{"formula": "loss of Cl⁻ from gaseous RhF2Cl⁻ to give RhF2", "xc": "ωB97M-V//ωB97X-D3(BJ)", "remark": "not checked against measurements; a ground state's spin is unsure", "fragmentation energy at 0 K [eV]": 2.12}
{"formula": "WPt2", "sg": "Immm", "case": "r2SCAN structure, axes a < b < c", "xc": "DFT-r2SCAN", "G/A (ballistic) across (001) [×10¹⁵ S/m²]": 0.517, "G/A (ballistic) across (100) [×10¹⁵ S/m²]": 1.21, "G/A (ballistic) across (010) [×10¹⁵ S/m²]": 0.735, "G/A (ballistic) across (110) [×10¹⁵ S/m²]": 1.06, "G/A (ballistic) across (101) [×10¹⁵ S/m²]": 1.16, "G/A (ballistic) across (011) [×10¹⁵ S/m²]": 0.696}
{"formula": "the reaction CH3N(CH)CH3* → CH3N(C)CH3* + H* on Co(0001)", "xc": "harmonic transition-state theory on rev-vdW-DF2", "remark": "this method missed its lab check on barriers", "common logarithm of the rate constant of the back reaction in s⁻¹ per site, at 300 °C and unit coverages": 5.1}
{"formula": "H-covered Si(111)", "case": "reaction GaCl3(g) + H* → GaCl2* + HCl(g) (exchange with a surface group; the two bonds swap partners) at a surface Si atom, 1.15 nm² cell", "xc": "transition-state theory on r2SCAN+rVV10", "remark": "not checked against measurements", "common logarithm of the rate constant in s⁻¹ for the adsorbed reactant to cross the barrier at 800 °C": 7.0, "common logarithm of the rate constant in s⁻¹ for the adsorbed reactant to cross the barrier at 1000 °C": 7.9}
{"formula": "a free-standing (001) film of 8 cation layers cut from polar orthorhombic (Pca21) Hf0.5Zr0.5O2", "case": "polar axis c, Hf and Zr in alternate planes, bare, faces named by its polarization as cut", "xc": "r2SCAN+rVV10", "remark": "not checked against measurements; the film left that phase as it relaxed, and what it became depends on the search", "mean cation Bader charge Q_B in cation layer 7 from the positively polarised surface [e]": 2.65, "mean cation Bader charge Q_B in cation layer 8 from the positively polarised surface [e]": 2.59}
{"formula": "W(110) with one W atom 4.4 Å below the surface replaced by Ni", "xc": "r2SCAN+rVV10 on rescaled rev-vdW-DF2 geometries", "remark": "the same calculation in rev-vdW-DF2 missed its lab check on pure metals", "substitutional formation energy referenced to ferromagnetic solid Ni and to solid W [eV]": 1.28}
{"formula": "amorphous In-Ga-Zn oxide (In:Ga:Zn = 5:1:3)", "case": "O atom (bonded to 3 In and 1 Ga; 3.95 Å from the defect) at interstitial H (charge -1; as a hydroxyl; nearest metals Ga at 2.4 Å, Ga at 2.6 Å, Zn at 2.6 Å, In at 2.7 Å and In at 2.8 Å)", "xc": "DFT-r2SCAN", "remark": "not checked against measurements; a learned potential made the glass; it may ionize in a larger cell; metals trap two of the electrons, and in HSE06 such forms are almost never as stable as charge +1; includes a lasting rearrangement of the glass; without the cell's charged background, about 0.2 eV higher per unit of positive charge; with the core hole its sign may differ", "initial-state oxygen 1s core-electron binding energy minus its mean value in the film without defects [eV]": 0.43, "O 1s BE shift (initial state only, same atom, defective minus pristine) [eV]": 0.15}
{"formula": "amorphous In-Ga-Zn oxide (In:Ga:Zn = 2:1:1)", "case": "O atom (bonded to 1 In and 2 Ga at 1.82 to 2.14 Å), defect-free, quenched sample 4", "xc": "LAK on r2SCAN geometries", "remark": "such values missed their lab check; a learned potential made the glass", "¹⁷O quadrupole coupling constant (C_Q) [MHz]": 5.41}
{"formula": "β-Si3N4(0001) with surface densities of 6.0 nm⁻² for NH2 and 6.0 nm⁻² for NH", "case": "band of the N-H stretch of weakly hydrogen-bonded NH bonded to two Si (one mode per cell) at the reacting site before the step N-H* + SiMe2(NMe2)2 → N-SiMe(NMe2)2* + CH4, 1.5 nm² surface cell", "xc": "DFT-PBEsol", "remark": "such values missed their lab check in r2SCAN+rVV10", "harmonic vibrational wavenumber ν̃ [cm⁻¹]": 3162}
{"formula": "second transition state (TS2) for breaking the Si-N bond of the Si3N4 model cluster Si(NHSiH3)2(NH2)-NHSiH3 with HF2⁻(aq)", "case": "3 further explicit waters, etchant at 1 mol/L, associative path; at this point: 2 H transfers", "xc": "B3LYP-D4/C-PCM", "Si(central)–N(leaving) bond length [Å]": 1.851, "imaginary-mode frequency ν_i (magnitude) [cm⁻¹]": 241}
{"formula": "CH3NCCH* on Ru(10-11)", "xc": "optB88-vdW//rev-vdW-DF2", "remark": "the same calculation in rev-vdW-DF2 missed its lab check", "formation energy referenced to gas-phase CH4, NH3 and H2 [eV]": 2.09}
{"formula": "clean Ru(0001) compared with amorphous SiO2 with an OH density of 4.1 nm⁻²", "case": "initial uptake of (benzene)(1,3-cyclohexadiene)ruthenium after the inhibitor acetic acid (100 Pa; a full layer wherever it stays), at 10 Pa precursor", "xc": "transition-state theory on optB88-vdW//r2SCAN+rVV10 (no better than guessing on published processes)", "remark": "r2SCAN+rVV10 missed its lab check on sticking probabilities; first steps on ideal surfaces, not a film's selectivity; one patch of a glass that a learned potential made; the slab has a lower form; this approach missed its lab check on selectivity; uptake on Ru(0001) is rough; uptake on SiO2 may be too low", "log10 of the uptake rate ratio of Ru(0001) to SiO2 at 150 °C": -10.5}